Computed values

Task: estimate the LAK on r2SCAN geometries result for monoclinic β-Ga2O3 (C2/m) with 4.17% of the Ga atoms replaced by V (1.6×10²¹ cm⁻³) (r2SCAN cell dimensions of the dopant-free crystal, periodic neutral dopants on 6-coordinate sites with O ligands, local point group m, spin-orbit effects excluded) (remark: not checked against measurements).
Answer: mean energy of the lowest majority-spin V d level in the conduction band (above the valence band edge) 3.62 eV, bottom of the lowest majority-spin V d level in the conduction band (above the valence band edge) 3.56 eV, top of the lowest majority-spin V d level in the conduction band (above the valence band edge) 3.65 eV, filling of the lowest majority-spin V d level in the conduction band 0.0 % and share on V of the lowest majority-spin V d level in the conduction band 86 %